Computed values

r2SCAN meta-GGA run on rhombohedral ordered Sr0.5Ca0.5O [R-3m], at p = 4 GPa finished: calculated energy band gap = 3.88 eV
DFT-LDA run on rhombohedral C3Hf2Si3Sn2 [R3m], in the Pb2Si3C3Sn2 lattice finished: mean nearest-neighbor separation = 2.223 angstrom, d_avg (Hf site to first-shell neighbours) = 3.138 angstrom